Computed values

r2SCAN+rVV10 run on CsUTaS₆ [#149] finished: quadrupole coupling size (S) = 4.37 MHz, highest NQR line (S) = 2.28 MHz
r2SCAN run on ordered LiZrPtGa₀.₅Al₀.₅ [#115] finished: quadrupole coupling size (Ga) = 1.25 MHz, highest NQR line (Ga) = 0.624 MHz, field gradient Vzz (Al) = -0.093 ×10²¹ V/m², field gradient's asymmetry (Al) = 0.00, quadrupole coupling size (Al) = 0.330 MHz, highest NQR line (Al) = 0.099 MHz
r2SCAN run on sodium tetrafluoroaluminate [#63] finished: quadrupole coupling size (Al) = 3.39 MHz, highest NQR line (Al) = 1.01 MHz
r2SCAN run on Cu₂InF₈ [#97] finished: quadrupole coupling size (In) = 48.9 MHz, highest NQR line (In) = 8.15 MHz, field gradient Vzz (F) = 15.4 ×10²¹ V/m², field gradient's asymmetry (F) = 0.37
r2SCAN+rVV10 run on potassium calcium bromide [#63] finished: quadrupole coupling size (Ca) = 0.631 MHz, highest NQR line (Ca) = 0.132 MHz
r2SCAN+U run on Mg₂HfVO₆ [#1] finished: quadrupole coupling size (V) = 9.97 MHz, highest NQR line (V) = 2.13 MHz
r2SCAN+rVV10 run on Na2MgZnSb2 [Ibam] finished: quadrupole coupling size (Mg) = 1.18 MHz, highest NQR line (Mg) = 0.332 MHz, field gradient Vzz (Zn) = 1.15 ×10²¹ V/m², field gradient's asymmetry (Zn) = 0.35, quadrupole coupling size (Zn) = 3.41 MHz, highest NQR line (Zn) = 0.998 MHz
r2SCAN run on MoRh6Ga [P4/mmm] finished: quadrupole coupling size (Ga) = 4.34 MHz, highest NQR line (Ga) = 2.17 MHz